Calculated properties

crystal  symmetry  method  result
Cr1 F6 Li2 Sn1  P1  r²SCAN+U  average net Bader charge per Li atom 0.92 e; average net Bader charge per Cr atom 1.56 e; average net Bader charge per Sn atom 1.61 e; average net Bader charge per F atom -0.84 e
Ca1 Cs1 P1 Se4  P2_1/m  r²SCAN+rVV10  effective electron mass in the b direction 0.44 m₀; electron effective mass at 19° from the normal to the ab plane 0.75 m₀; electron m* at 19° relative to the a axis 1.2 m₀
Mg3Ir2PdIn3  P-62m  r²SCAN  hyperbolic bandwidth 0.00 eV; mean imaginary part of the interband dielectric function from 800 to 2500 nm 40
C10H20MgO12  P-1  r²SCAN+rVV10 shifted to the HSE06 gap  refractive index for 589 nm light polarised at an angle of 50° to the a-axis 1.51; refractive index (589 nm, 30° from c) 1.72; n(589 nm) at 33° from the b axis 1.76
Cs4 Pu1 S8 U3  R-3m  r²SCAN+rVV10  absolute value of the spin moment μ_S at the U site (SOC included) 2.32 Bohr magnetons; absolute value of the spin moment μ_S at the Pu site (SOC included) 4.66 Bohr magnetons; net spin moment with SOC 7.71 μB per formula unit
Br6 Li1 Sr2 Tl1  R3  r²SCAN+rVV10  average net Bader charge per Li atom 0.92 e; average net Bader charge per Tl atom 0.66 e; average net Bader charge per Sr atom 1.60 e; average net Bader charge per Br atom -0.80 e
Ca3 Cl1 H5  Cmcm  r²SCAN  calculated smallest direct band-gap energy E_g,dir 2.79 eV
In1 Mg2 Pd2  P4/mbm  r²SCAN  imaginary part of the dielectric constant due to interband transitions at 0.5 eV 100; imaginary part of the dielectric constant due to interband transitions at 0.75 eV 41; imaginary part of the dielectric constant due to interband transitions at 1 eV 29; imaginary part of the dielectric constant due to interband transitions at 1.25 eV 20; imaginary part of the dielectric constant due to interband transitions at 1.5 eV 14; imaginary part of the dielectric constant due to interband transitions at 2 eV 9.9
B2 Mn1 O6 Sr2  C2/m  r²SCAN+U  d_NN(B–O) 1.37 Å; d_NN(Mn–O) 2.16 Å; d_NN(Sr–O) 2.59 Å
Y2Pd3ZnGa4  P-4m2  r²SCAN  principal component of the electric field gradient at the yttrium site 4.52 ×10²¹ V/m²; asymmetry parameter η of the Y EFG tensor 0.10; principal component of the electric field gradient at the zinc site -0.69 ×10²¹ V/m²; asymmetry parameter η of the Zn EFG tensor 0.00; Zn NQCC (absolute value) 2.05 MHz; maximum zinc nuclear quadrupole resonance (NQR) frequency 0.615 MHz
C7H3Br2NO  P-1  HSE  calculated smallest direct band-gap energy E_g,dir 4.34 eV; calculated band gap including spin-orbit coupling 4.28 eV
Ce1 Na2 Se4 Tb1  P2/m  r²SCAN+rVV10  cell volume per atom 26.3 A^3/atom
Ba1 Sb2 Sn2  I4/mmm  r²SCAN+rVV10  ΔE_f -0.45 eV/atom
Cs1 F6 Tl3  P2_1/c  r²SCAN  2p orbital population per F atom (occupied states) 5.6; F 2p-band center vs. VBM (occupied states) -2.46 eV
Al8 Fe4 Sr1  I4/mmm  r²SCAN  400–700 nm absorption cross section per volume of a sphere in water in the small-particle limit 14 μm²/μm³; 700–1350 nm absorption cross section per volume of a sphere in water in the small-particle limit 5.9 μm²/μm³
La2AuGa3  Fmmm  r²SCAN  average net Bader charge per La atom 1.54 e; average net Bader charge per Au atom -1.28 e; average net Bader charge per Ga atom -0.60 e
Hf1 N4 Na2 Np1  P2/m  r²SCAN  VB1–VB2 splitting in the spin channel of the VBM 0.02 eV
Mg1 Rh2 Ta1  P4/mmm  r²SCAN  cell volume per atom 15.6 A^3/atom
Mg2Cr3O8  P-1  r²SCAN+U  magnetisation μ_0M 0.52 T
Ag2 Al1 Mg1 S4  I-4  HSE  calculated bandgap E_g for a single spin orientation 3.37 eV
F4 Mg1 Mn1  Cmmm  HSE  calculated smallest direct band-gap energy E_g,dir 5.15 eV
Gd1 Na1 O8 Se2  P-1  r²SCAN  5d orbital population per Gd atom (occupied states) 1.1; Gd 5d-band center vs. VBM (occupied states) -3.24 eV; 4f orbital population per Gd atom (occupied states) 7.1; Gd 4f-band center vs. VBM (occupied states) -2.57 eV; 4p orbital population per Se atom (occupied states) 1.4; Se 4p-band center vs. VBM (occupied states) -5.33 eV
FeSn3  I41/acd  r²SCAN  elastic tensor component C11 119 GPa; elastic tensor component C12 31.5 GPa; elastic tensor component C13 27.2 GPa; elastic tensor component C33 115 GPa; elastic tensor component C44 23.5 GPa; elastic tensor component C66 48.6 GPa
Al3 Co2 Pt1  P4/mmm  r²SCAN  D(E_F) with spin-orbit interaction 0.26 per eV per atom; binding energy per atom relative to free atoms (SOC included) 4.88 eV/atom
Au1 Ca2 Cu3 Sn4  P-4m2  r²SCAN  Fermi-level DOS projected onto Ca 3d orbitals (per eV per Ca atom) 0.28; Fermi-level DOS projected onto Cu 3d orbitals (per eV per Cu atom) 0.10; Fermi-level DOS projected onto Au 5d orbitals (per eV per Au atom) 0.12; Fermi-level DOS projected onto Sn 5s orbitals (per eV per Sn atom) 0.066; Fermi-level DOS projected onto Sn 5p orbitals (per eV per Sn atom) 0.46
Tl5ScS4  C2/m  r²SCAN + spin-orbit coupling  r2SCAN+SOC band gap 0.49 eV
Ta3Fe7NiPt  P3m1  r²SCAN  elastic tensor component C11 306 GPa; elastic tensor component C12 127 GPa; elastic tensor component C13 106 GPa; elastic tensor component C33 348 GPa; elastic tensor component C44 69.0 GPa; elastic tensor component C14 6.6 GPa
As1 Ba3 Pt1  P2_1/c  r²SCAN+rVV10  average net Bader charge per Ba atom 1.15 e; average net Bader charge per Pt atom -1.60 e; average net Bader charge per As atom -1.85 e
KPuSe2  R-3m  r²SCAN+rVV10  magnetisation μ_0M 0.48 T
Ca3 P1 Sb1  Cmcm  r²SCAN+rVV10  elastic tensor component C11 88.8 GPa; elastic tensor component C12 25.5 GPa; elastic tensor component C13 19.6 GPa; elastic tensor component C22 63.4 GPa; elastic tensor component C23 36.4 GPa; elastic tensor component C33 80.5 GPa
La2 Na3 Sc1 Se6  C2/m  r²SCAN+rVV10  ΔE_f -1.93 eV/atom
Co2 La1 N1 P1  Cmcm  r²SCAN  N NQCC (absolute value) 1.17 MHz; maximum nitrogen nuclear quadrupole resonance (NQR) frequency 0.975 MHz